DFT results

Zn5Ir2Ni (Pbam); r2SCAN+rVV10; volume per atom 13 Å^3/atom
ScRb2F5 (P4/mmm); HSE; calculated bandgap energy 8.4 eV
ZrAsTe (Immm); r²SCAN; shear modulus 52 GPa
Rh3Te3BrCl2 (C2/m); r2SCAN+rVV10; volume per atom 24 Å^3/atom
MgIn2Se4 (Fd-3m); G0W0 from r2SCAN; minimum over k of Ec(k) − Ev(k) in r2SCAN-based G0W0 2.08 eV; offset of the smallest direct gap above the band gap in G0W0 starting from r2SCAN 0.00 eV
Mn2LaGe2 (I4/mmm); r²SCAN; E_f -0.7 eV atom⁻¹
AlYO3 (R-3c); TASK; calculated bandgap energy 6.5 eV
Ti5Hg2O12 (P-4); GGA-PBE; magnetic moment 0.0 Bohr magnetons per atom